crystal & symmetry & observed & method & remark & result \\
\hline
GaEu2O4 & I4/mmm & - & r²SCAN+rVV10 & the magnetic order is undecided & largest atom-resolved magnetic moment 6.32 μB; saturation magnetisation μ_0M_s 1.72 T; Fermi-level spin polarization magnitude 100 %; energy change from FM to the most stable non-FM ordering 3 meV per magnetic atom \\
Sn2CuEu & Cmcm & - & r2SCAN & - & largest atom-resolved magnetic moment 6.88 μB; saturation magnetisation μ_0M_s 0.00 T; Fermi-level spin polarization magnitude 0.0 %; energy change from FM to the most stable non-FM ordering -9 meV per magnetic atom \\
TlVBr3 & P63/mmc & - & r²SCAN+rVV10 & - & largest atom-resolved magnetic moment 2.46 μB; saturation magnetisation μ_0M_s 0.00 T; energy change from FM to the most stable non-FM ordering -133 meV per magnetic atom \\
MnCO3 & R3 & MnCO3 (calcite, R-3c): ordered moment = 5 μB (for Mn) & r²SCAN+U & - & largest atom-resolved magnetic moment 4.32 μB; saturation magnetisation μ_0M_s 0.00 T; energy change from FM to the most stable non-FM ordering -11 meV per magnetic atom \\
L10 PtCr & - & PtCr (CuAu (L1_0) type, P4/mmm): ordered moment = 2.24 μB (for Cr, 298 K, neutron diffraction) & PBE & - & largest atom-resolved magnetic moment 2.66 μB; saturation magnetisation μ_0M_s 1.19 T \\
Mn2K3P2F & I4/mmm & - & r2SCAN & - & largest atom-resolved magnetic moment 3.84 μB; saturation magnetisation μ_0M_s 0.00 T; energy change from FM to the most stable non-FM ordering -493 meV per magnetic atom \\
GdSeF & P4/nmm & - & PBE & - & largest atom-resolved magnetic moment 6.85 μB; saturation magnetisation μ_0M_s 0.00 T; energy change from FM to the most stable non-FM ordering -1 meV per magnetic atom \\
NiCo3 & P63/mmc & - & PBEsol & - & largest atom-resolved magnetic moment 1.68 μB; saturation magnetisation μ_0M_s 1.54 T; Fermi-level spin polarization magnitude 51 %; energy change from FM to the most stable non-FM ordering 121 meV per magnetic atom \\
LiCrMnGe & F-43m & - & r2SCAN & - & largest atom-resolved magnetic moment 3.72 μB; saturation magnetisation μ_0M_s 0.04 T; Fermi-level spin polarization magnitude 0.0 % \\
LiMnRuAs & Cmme & - & r2SCAN & - & largest atom-resolved magnetic moment 3.79 μB; saturation magnetisation μ_0M_s 0.69 T; Fermi-level spin polarization magnitude 30 %; energy change from FM to the most stable non-FM ordering 21 meV per magnetic atom \\
CdI2-type TiBr2 & P-3m1 & - & HSE06+D3 & - & largest atom-resolved magnetic moment 1.56 μB; saturation magnetisation μ_0M_s 0.00 T; energy change from FM to the most stable non-FM ordering -40 meV per magnetic atom \\
MoP2O7 & P21 & - & r2SCAN & - & largest atom-resolved magnetic moment 1.07 μB; saturation magnetisation μ_0M_s 0.17 T; energy change from FM to the most stable non-FM ordering 2 meV per magnetic atom \\